{"compound": "monoclinic P21/c HfO2 co-doped with Al (3.12%) and P (3.12%) on the cation sublattice", "system": "stress-free, one quasi-random Hf30AlPO64 cell", "method": "DFT (PBEsol)", "remark": "not checked against measurements", "tr(ε_∞)/3": 4.85}
{"compound": "hydrogen transfer from CH2C* to the Sc/Si-terminated ScSi(010) surface (c < a < b axis convention) to give CHC* and H*", "method": "harmonic transition-state theory on rev-vdW-DF2", "remark": "this method missed its lab check on barriers", "log10(k_f/s⁻¹) at 200 °C": 4.7, "log10(k_f/s⁻¹) at 300 °C": 6.2, "log10(k_f/s⁻¹) at 400 °C": 7.2, "log₁₀(k_−1/s⁻¹), reverse step, per site with θ = 1 for each reacting adsorbate, T = 300 °C": 6.3}
{"compound": "O diffusion along the coincidence interface of Ru(0001) with O-terminated α-quartz SiO2(0001)", "system": "matched at 13:4 surface cells, rotated by 13.9°, SiO2 strained by -0.9% and -0.9%", "method": "DFT (r2SCAN)", "remark": "this method missed its lab check; an idealized interface; some host atoms leave their sites in the lowest form", "energy difference between interstitial O and the most stable state of O there [eV]": 0.00}
{"compound": "loss of one H atom from adsorbed BH3 to the Mo(110) surface, leaving BH2* and H*, at a N(CH3)2 precoverage of 2.7 per nm²", "system": "1.12 nm² cell", "method": "optB88-vdW//rev-vdW-DF2", "remark": "not checked against measurements", "reaction energy with each species adsorbed separately [eV]": -0.24}
{"compound": "tetragonal strontium titanate", "space_group": "I4/mcm", "system": "Pd dopant on a Ti site (Pd_Ti), charge -1, spin 1/2, about C1 symmetry, nucleus: Ti with 6 O at 1.80 to 2.06 Å, 3.91 Å from the atom with the most spin", "method": "hybrid DFT (HSE06)", "remark": "hardly checked against measurements for such a metal; some of the distortion may be the host's own", "principal titanium-47 hyperfine parameter closest to zero [MHz]": -8.08, "principal value of A(⁴⁷Ti) with the second-largest magnitude [MHz]": -8.44, "largest-magnitude principal value of the ⁴⁷Ti hyperfine tensor [MHz]": -12.8, "core-polarization contribution to the ⁴⁷Ti isotropic hyperfine coupling [MHz]": 1.89}
{"compound": "elementary step H2O* → OH* + H* on the O-precovered (7.6 per nm²) Si-terminated PtSi(011) surface, axes b < a < c", "system": "1.58 nm² cell", "method": "RPBE//rev-vdW-DF2", "remark": "the surface itself rearranges; the layer rearranges into a lower form than its reference; the layer has a lower arrangement that the search missed; counts from the reactant's rearranged layer; may include a further rebuilding of the surface", "transition-state energy relative to the adsorbed reactant [eV]": 0.66}
{"compound": "reaction Ru(dmbd)(CO)3* → Ru(CH3C(CH2)C(CH2)CH2)(CO)3* + H* on Al-terminated RuAl(100) precovered with 22.3 Ru per nm²", "system": "1.61 nm² cell, dmbd: 2,3-dimethylbutadiene", "method": "harmonic transition-state theory on r2SCAN+rVV10//rev-vdW-DF2", "remark": "the same calculation in rev-vdW-DF2 missed its lab check on clean surfaces' barriers; may include the slab's own magnetism; the search may have missed a lower arrangement of the layer; may be too fast, as any rise to the separated fragments isn't counted", "log10 γ at 300 °C, γ = reaction probability per gas-surface collision": 0.0}
{"compound": "hydroxylated (101) face of α-cristobalite SiO2 with 4.9 OH nm⁻² present as single silanols", "system": "band of the bend of OH bonded to Si (mixed with the Si-O stretch of OH bonded to Si; motion of the slab's own bonds; one mode per cell) at the reacting site before the step O-H* + RuCp2 → O-Ru(C5H5)* + CpH, 1.6 nm² cell", "method": "DFT (PBEsol)", "remark": "such values missed their lab check in r2SCAN+rVV10", "harmonic wavenumber [cm⁻¹]": 991}
{"compound": "cubic rhodium aluminide", "space_group": "Pm-3m", "system": "vacancy-assisted Ga migration, on Rh's site, paired with a vacancy of Rh", "method": "RPBE on r2SCAN geometries", "remark": "not checked against measurements", "impurity–vacancy binding energy (positive if attractive) [eV]": 0.16}
{"compound": "free-standing ZrO2 slab (parent phase: tetragonal P42/nmc, orientation: (101), cation layers: 6)", "system": "indexed on a 3.6 × 3.6 × 5.2 Å cell, with 2 H2O taken up on each face, doped with 2 La for Zr and 1 O vacancy per 45 Å² cell, dopants in the outermost cation layer", "method": "LDA on r2SCAN+rVV10 geometries", "remark": "the same calculation in r2SCAN+rVV10 missed its lab check; includes a lasting rearrangement of the host", "segregation energy E_seg relative to the centre of the film (negative if favourable) [eV per La]": -0.886}
{"compound": "initially bare Rh(111), after adsorbing 5.4 F per nm²", "system": "removal of one surface atom as Rh(g), 0.75 nm² cell", "method": "r2SCAN+rVV10", "remark": "not checked against measurements; an upper bound; r2SCAN+rVV10's magnetism here may be an artefact", "removal energy of the most easily removed site found, with surface species providing any ligands [eV]": 6.33}
{"compound": "LaCl3(10-10)", "system": "reaction La(OiPr)2* + Cl* + iPrOH(g) → La(OiPr)3* + HCl(g) at a top La atom (originally bonded to 8 Cl), 1.96 nm² cell", "method": "r2SCAN+rVV10", "remark": "not checked against measurements", "ligand-uptake reaction energy [eV]": 0.67}